Computed values

Task: estimate the HSE result for B2 VRu (at 8 GPa).
Answer: calculated band gap 0.00 eV
Measurements on VRu (CsCl type, Pm-3m) at ambient pressure find a band gap of 0 eV (a metal, no gap).

Q: What does PBEsol+DMFT give for Sb4MnSe8 in No. 166 (+1.6% biaxial strain in the (0001) plane)?
A: The calculated band gap is 0.00 eV.

Task: estimate the DD-r2SCANH+SOC result for La3TiO4Cl5 in No. 62 (-2% biaxial strain in the (100) plane).
Answer: calculated band gap 5.96 eV

Task: estimate the HSE result for Cd4Hg2SeSTe4 in No. 21 (+0.5% biaxial strain in the (001) plane).
Answer: calculated band gap 0.73 eV

Q: What does MN12-SX give for MgTaCo2 in No. 225 (on the lattice of MgTaIr2)?
A: The calculated band gap is 0.00 eV.

Task: estimate the GGA-PBEsol result for Ta2Co3Al in P4/mmm.
Answer: calculated band gap 0.00 eV

Task: estimate the GGA-PBEsol result for Hf4ZrIr5 in No. 123 (on the lattice of Hf4ZrCo5).
Answer: calculated band gap 0.00 eV

Q: What does r²SCAN give for In3Ga4P6As in No. 160 (+2% biaxial strain in the (0001) plane)?
A: The calculated band gap is 0.88 eV.